Crystal  Space group  Method  Theoretical band gap E$_g$ [eV]
rubidium tellurite  C2/m  HSE  4.78
YHfCoAs2  P63mc  HSE  0.27
SrLa$_2$WO$_7$  P2$_1$/c  HSE  4.64
chromium(II,III) fluoride  C2/c  HSE  2.57
PbTi2O5  Pmmn  HSE  4.07
ordered ZnTe$_{0.25}$Se$_{0.75}$  R3m  HSEsol  1.40
Na2S  Pnma  HSE  3.14
CuCd$_4$Se$_5$  I-4m2  r²SCAN  0.00